{"formula": "hexagonal SnMgSc4C2", "sg": "P-6m2", "xc": "r²SCAN", "mean atoms-in-molecules (AIM) basin volume for Sc [Å³]": 12.0, "mean atoms-in-molecules (AIM) basin volume for Mg [Å³]": 33.6, "mean atoms-in-molecules (AIM) basin volume for Sn [Å³]": 32.6, "mean atoms-in-molecules (AIM) basin volume for C [Å³]": 18.4}
{"formula": "tetragonal Pt2PdV", "sg": "I4/mmm", "xc": "r²SCAN", "mean atoms-in-molecules (AIM) basin volume for V [Å³]": 9.3, "mean atoms-in-molecules (AIM) basin volume for Pd [Å³]": 14.6, "mean atoms-in-molecules (AIM) basin volume for Pt [Å³]": 17.2}
{"formula": "monoclinic IrTa8Ti2", "sg": "C2/m", "xc": "r²SCAN", "mean atoms-in-molecules (AIM) basin volume for Ti [Å³]": 11.0, "mean atoms-in-molecules (AIM) basin volume for Ta [Å³]": 18.1, "mean atoms-in-molecules (AIM) basin volume for Ir [Å³]": 23.9}
{"formula": "tetragonal Pd9NiFe2", "sg": "P4/mmm", "xc": "r²SCAN", "mean atoms-in-molecules (AIM) basin volume for Fe [Å³]": 10.7, "mean atoms-in-molecules (AIM) basin volume for Ni [Å³]": 11.3, "mean atoms-in-molecules (AIM) basin volume for Pd [Å³]": 15.4}
{"formula": "rhombohedral Al6Au12Ag", "sg": "R-3", "xc": "r²SCAN", "mean atoms-in-molecules (AIM) basin volume for Ag [Å³]": 16.7, "mean atoms-in-molecules (AIM) basin volume for Au [Å³]": 22.4, "mean atoms-in-molecules (AIM) basin volume for Al [Å³]": 7.2}
{"formula": "MgCu2-type Rh2Ba", "xc": "r²SCAN", "mean atoms-in-molecules (AIM) basin volume for Ba [Å³]": 21.5, "mean atoms-in-molecules (AIM) basin volume for Rh [Å³]": 19.6}
{"formula": "monoclinic AuAgSe4", "sg": "P21/m", "xc": "r2SCAN+rVV10", "mean atoms-in-molecules (AIM) basin volume for Ag [Å³]": 20.3, "mean atoms-in-molecules (AIM) basin volume for Au [Å³]": 22.0, "mean atoms-in-molecules (AIM) basin volume for Se [Å³]": 24.4}
{"formula": "tetragonal Cr3O4", "sg": "I41/amd", "xc": "r2SCAN+U", "mean atoms-in-molecules (AIM) basin volume for Cr [Å³]": 8.8, "mean atoms-in-molecules (AIM) basin volume for O [Å³]": 11.6}